DFT results

Mn3AgN (P-4m2), +1% biaxial strain in the (001) plane by PET-OMat-S (machine-learned potential) (remark: doubtful) -> strain energy Es 1.370 meV atom⁻¹, ⟨σ∥⟩ (tension positive) 1.686 GPa
ordered InSe0.5S0.5 (R3m) by r²SCAN+rVV10 -> harmonic mean of the directional hole effective masses 0.236 mₑ
GaAl2BAs4 (P-42m) by DFT-PBEsol -> me* 0.22 mₑ
PbSnSi2O8 (Pmmm) by DFT-PBE -> harmonic mean of the directional hole effective masses 1.496 mₑ
NiCo2RuSi8 (R3m) by PET-OMat-S (machine-learned potential) -> bulk modulus K 150 GPa
Na2MgSiO4 (C2221) by DFT-PBEsol -> formation energy per atom -2.5 eV per atom
α-calcium digermanide by DFT-PBEsol -> a-axis length 3.993 Å, unit-cell edge length c 10.04 Å, density ρ 4.438 g cm⁻³, mean nearest-neighbour (NN) spacing 2.684 Å, shortest Ge nearest-neighbour distance 2.542 Å, distance from Ge to its farthest first-shell neighbor 2.542 Å
InGa2AsSb2 (Cm), +1.6% uniaxial strain along [100] by DFT-PBEsol -> strain energy Es 1.907 meV atom⁻¹, uniaxial stress σ (positive in tension) 1.391 GPa
GeBi2Sb2S7 (P3m1) by rev-vdW-DF2 -> harmonic mean of the directional hole effective masses 0.398 mₑ
SrScGeH (P-6m2) by DFT-PBE -> lowest zone-centre optic mode frequency (negative when imaginary) 94.04 cm^-1
WTaN2 (Pmm2), (100)-plane biaxial strain: +3% by DFT-r2SCAN -> calculated electronic band gap 0.0 eV
Sn2Ge2Se3Te (Pmmm) by PET-OMat-S (machine-learned potential) -> shear modulus (VRH average) 25.58 GPa, Hill-averaged Young's modulus 65.10 GPa